First-principles data

formula	case	functional	remark	result
graphite(0001)	one impact of a neutral 5 eV Ar atom, incident at 45° from the normal, on a line that passes 2.00 Å from C at the top and 1.01 Å from C at the top, slab at 0 K	r²SCAN molecular dynamics	the total energy wasn't well conserved; one trajectory, not a mean	total kinetic energy of the atoms remaining at the end of the 224 fs trajectory 1.25 eV; ΔE_pot(t_end = 224 fs) 0.59 eV; cumulative energy removed by heat-bath damping at the end of the run (t = 224 fs) 0.49 eV
bare W(100)	one impact of a neutral 8 eV He atom, incident along the normal, on a line that passes 1.45 Å from W at the top and 1.70 Å from W at the top, slab at 0 K	r²SCAN molecular dynamics	one trajectory, not a mean	total kinetic energy of the atoms remaining at the end of the 118 fs trajectory 0.28 eV; ΔE_pot(t_end = 118 fs) 0.36 eV; cumulative energy removed by heat-bath damping at the end of the run (t = 118 fs) 0.03 eV
Si(100)-(2×1) with Cl-saturated dimers (1 Cl on each dimer Si)	one impact of a neutral 15 eV Ar atom, incident along the normal, aimed at a point 0.1 Å from the highest Si atom, on a line that passes 0.75 Å from Cl 1.9 Å above the top and 0.10 Å from Si at the top, slab at 0 K	r²SCAN molecular dynamics	one trajectory, not a mean	total kinetic energy of the atoms remaining at the end of the 505 fs trajectory 3.61 eV; ΔE_pot(t_end = 505 fs) 6.92 eV; cumulative energy removed by heat-bath damping at the end of the run (t = 505 fs) 4.31 eV
rearranged form of amorphous SiO2 with F	one impact of a neutral 25 eV H atom, incident along the normal, aimed at a point 0.1 Å from the highest Si atom, on a line that passes 0.89 Å from F 0.8 Å above the top and 0.10 Å from Si 0.4 Å below the top, slab at 0 K	r²SCAN molecular dynamics	one trajectory, not a mean; a learned potential made the glass	total kinetic energy of the atoms remaining at the end of the 71 fs trajectory 0.76 eV; ΔE_pot(t_end = 71 fs) 1.45 eV; cumulative energy removed by heat-bath damping at the end of the run (t = 71 fs) 0.01 eV
clean Ru(0001)	one impact of a neutral 5 eV F atom, incidence: normal, aim offset: 0.1 Å from the highest Ru, impact parameters: 0.10 Å (Ru, top) and 1.48 Å (Ru, 2.0 Å below top), slab: 0 K	r²SCAN molecular dynamics	the total energy wasn't well conserved; one trajectory, not a mean	total kinetic energy of the atoms remaining at the end of the 106 fs trajectory 1.67 eV; ΔE_pot(t_end = 106 fs) 2.07 eV; cumulative energy removed by heat-bath damping at the end of the run (t = 106 fs) 0.02 eV
clean Mo(110)	one impact of a neutral 5 eV H atom, incidence: normal, aim offset: 0.1 Å from the highest Mo, impact parameters: 0.10 Å (Mo, top) and 1.47 Å (Mo, 2.1 Å below top), slab: 0 K	r²SCAN molecular dynamics	the error in the total energy is over a tenth of the energy lost; one trajectory, not a mean; leaves out the loss to the electrons, which may be larger	total kinetic energy of the atoms remaining at the end of the 74 fs trajectory 0.06 eV; ΔE_pot(t_end = 74 fs) 0.13 eV; cumulative energy removed by heat-bath damping at the end of the run (t = 74 fs) 0.00 eV
m-HfO2(-111) fluorinated to 18.3 F atoms/nm²	one impact of a neutral 35 eV Ar atom, incident along the normal, aimed at a point 0.1 Å from the middle of the widest gap between the top atoms, on a line that passes 1.73 Å from F 1.0 Å above the top and 1.85 Å from F 0.3 Å above the top, slab at 0 K	r²SCAN molecular dynamics	one trajectory, not a mean	total kinetic energy of the atoms remaining at the end of the 208 fs trajectory 9.69 eV; ΔE_pot(t_end = 208 fs) 10.71 eV; cumulative energy removed by heat-bath damping at the end of the run (t = 208 fs) 4.16 eV
clean Pt(111)	one impact of a neutral 6.8 eV Xe atom, incident angle 45° (0° = normal), undeflected path 1.59 Å from one Pt and 1.69 Å from a second, both in the topmost layer, sample at 0 K	r²SCAN molecular dynamics	one trajectory, not a mean	total kinetic energy of the atoms remaining at the end of the 413 fs trajectory 0.98 eV; ΔE_pot(t_end = 413 fs) 1.13 eV; cumulative energy removed by heat-bath damping at the end of the run (t = 413 fs) 0.71 eV
single-layer MoS2 nanosheet	one impact of a neutral 25 eV He atom, incident along the normal, on a line that passes 1.44 Å from S at the top and 1.89 Å from S at the top, slab at 0 K	r²SCAN molecular dynamics	one trajectory, not a mean	total kinetic energy of the atoms remaining at the end of the 91 fs trajectory 0.33 eV; ΔE_pot(t_end = 91 fs) 0.47 eV; cumulative energy removed by heat-bath damping at the end of the run (t = 91 fs) 0.00 eV
Si0.5Ge0.5(100)-p(2×2) (clean, buckled dimers)	one impact of a neutral 25 eV Ar atom, incident along the normal, aimed at a point 0.1 Å from the highest atom, which is Ge, on a line that passes 0.09 Å from Ge at the top and 1.84 Å from Ge 1.7 Å below the top, slab at 0 K	r²SCAN molecular dynamics	one trajectory, not a mean	total kinetic energy of the atoms remaining at the end of the 518 fs trajectory 3.57 eV; ΔE_pot(t_end = 518 fs) 10.13 eV; cumulative energy removed by heat-bath damping at the end of the run (t = 518 fs) 9.59 eV
NH2- and NH-containing a-Si3N4 in a rearranged atomic configuration	one impact of a neutral 25 eV Ar atom, incident along the normal, on a line that passes 1.32 Å from N 3.1 Å below the top and 1.86 Å from N 2.8 Å below the top, slab at 0 K	r²SCAN molecular dynamics	one trajectory, not a mean; a learned potential made the glass	total kinetic energy of the atoms remaining at the end of the 243 fs trajectory 5.19 eV; ΔE_pot(t_end = 243 fs) 5.73 eV; cumulative energy removed by heat-bath damping at the end of the run (t = 243 fs) 11.05 eV
bare Cu(111)	one impact of a neutral 25 eV Ar atom, incident along the normal, on a line that passes 0.71 Å from Cu at the top and 1.90 Å from Cu at the top, slab at 0 K	r²SCAN molecular dynamics	one trajectory, not a mean	total kinetic energy of the atoms remaining at the end of the 185 fs trajectory 7.15 eV; ΔE_pot(t_end = 185 fs) 8.76 eV; cumulative energy removed by heat-bath damping at the end of the run (t = 185 fs) 3.62 eV